Simulation summary

DFT-PBEsol gives K3W4O12 (Im-3m) (at 8 GPa) a density of states within about 0.4 eV of the Fermi energy of 0.166 states/eV per atom.
DFT-r2SCAN gives Au2CuSn3 (P6_3/mcm) (biaxially strained by +2% in the (0001) plane) a density of states within about 0.4 eV of the Fermi energy of 0.342 states/eV per atom.
DFT-PBE predicts that hcp nickel (alternating spin-up and spin-down (11-20) planes) (remark: doubtful: the average over energy may be far from the value at the Fermi level itself, and can even change the other way) has a density of states within about 0.4 eV of the Fermi energy of 2.253 states/eV per atom.
DFT (LDA) gives Ta3WC4 (P2/m) a density of states within about 0.4 eV of the Fermi energy of 0.332 states/eV per atom and a ΔE relative to the C2/m ordered structure (42% unlike pairs) of 0.654 meV/atom.
DFT-PBEsol predicts that TiNbO4 (I4_1/a) has a density of states within about 0.4 eV of the Fermi energy of 0.655 states/eV per atom.
PBE+D3(BJ) gives Ti3ReS4Se4 (P-6m2) a density of states within about 0.4 eV of the Fermi energy of 0.445 states/eV per atom.
PW91 gives TiNb3Ru8 (P-4m2) (lattice fixed to that of TiNb3Co8) a density of states within about 0.4 eV of the Fermi energy of 0.924 states/eV per atom.
PBEsol+D3(BJ) predicts that AgAl5 (Pmmn) (at 1.5 GPa) has a density of states within about 0.4 eV of the Fermi energy of 0.396 states/eV per atom.
PBE+rVV10L predicts that Ga3B3N4P2 (P3m1) has a density of states within about 0.4 eV of the Fermi energy of 0.239 states/eV per atom.
GFN1-xTB (tight binding) predicts that GeSi7C7Sn (P3m1) (uniaxially strained by -0.5% along [0001]) has a density of states within about 0.4 eV of the Fermi energy of 0.047 states/eV per atom, a total energy per atom referenced to zero strain of 0.233 meV/atom and a tension-positive uniaxial stress of -1.601 GPa.
WC gives trivanadium tetrasulfide (V3S4) (P6_3/m) a density of states within about 0.4 eV of the Fermi energy of 0.586 states/eV per atom.
PBE+rVV10L gives Ti2NbVO8 (Immm) (-2.4% biaxial strain in the (010) plane) a density of states within about 0.4 eV of the Fermi energy of 0.353 states/eV per atom, a spin polarization P close to the Fermi level of 70.39 % and a maximum site-projected spin moment of 1.431 μB.